DFT results

[DFT-PBEsol] ordered PbSnS0.5Se1.5 (space group #99): lowest optical-branch frequency at the BZ center (negative for an imaginary mode) = 27.01 cm⁻¹
[DFT (r2SCAN)] Pt3Ni (space group I4/mmm), (100) surface, 3.8 Å film (remark: doubtful): density of states within about 0.2 eV of the Fermi energy = 1.222 states/eV per atom
[DFT-PBEsol] HfTiGe (001) (space group #139), film 14.7 angstroms in thickness: γ_surf = 1.99 J m-2
[DFT (r2SCAN)] β-Sr2GeN2 (110), film 7.3 angstroms in thickness: ionization potential = 2.66 eV
[optB88-vdW] MgPt2Al (space group I4/mmm), In substituting for Mg, 1 in 8: density of states within about 0.4 eV of the Fermi energy = 0.331 states/eV per atom
[LAK] ordered PbS0.5Te0.5 (space group #166), neutral Pb_Te defect, supercell size: 32 atoms: M_tot per cell = 2 Bohr magnetons, maximum spin magnetic moment on a single atom = 0.778 Bohr magnetons
[hybrid DFT (HSE06)] Sc3Rh2In4 (space group #174), Cd_In defect (12-fold site), 1-in-12 replacement: energy of substitution = 0.68 eV
[DFT-PBEsol] MnPtCuAl (space group F-43m): E_f = -0.42 eV per atom
[DFT (r2SCAN)] Au3In (space group Fmmm): density of states within about 0.4 eV of the Fermi energy = 0.298 states/eV per atom
[SG4] ordered Sn0.25Ge0.75 (space group #63), neutral v_Sn defect, Ge-rich case, periodic cell with 32 atoms (remark: doubtful: it includes the strain energy of another functional's geometry): E_f = 2.64 eV
[MACE-MPA-0 (machine-learned potential)] Mg2Ga2AlVS6Se2 (space group #8): volume = 23.5 Å^3/atom
[DFT-PBEsol] Cu4NiSi2S7 (space group P1), Ge substituting for Si, 1 in 4: density of states within about 0.4 eV of the Fermi energy = 0.448 states/eV per atom, spin polarisation of the electronic states near the Fermi level = -17.28 %, M_tot per cell = 2.294 Bohr magnetons, maximum spin magnetic moment on a single atom = 0.640 Bohr magnetons
[DFT (r2SCAN)] InGaNAs (space group Pmc21), (110) surface, 16.4 Å film: ionization potential = 5.27 eV
[DFT (r2SCAN)] Zn7S6Se (space group Cm), neutral S interstitial, 28-atom cell, from the pure elements: E_f = 2.27 eV
[r2SCAN+SOC] tetragonal SrCuO2, Bi_Cu defect, 1-in-8 replacement (remark: doubtful: the average over energy may be far from the value at the Fermi level itself, and can even change the other way): density of states within about 0.4 eV of the Fermi energy = 0.164 states/eV per atom
[rVV10] InSb5Te9 (space group #8): volume = 33.9 Å^3/atom